{"compound": "SrNiN", "space_group": "No. 62", "system": "neutral Sr vacancy, 4c site (0.01, 0.25, 0.01), under Sr-rich conditions", "method": "DFT-r2SCAN", "formation energy before geometry optimization [eV]": 3.82, "change in total magnetization [μB]": -1.6}
{"compound": "BaLa2MnS5", "space_group": "No. 140", "system": "neutral La vacancy, La-rich conditions", "method": "DFT-r2SCAN", "formation energy before geometry optimization [eV]": 9.01}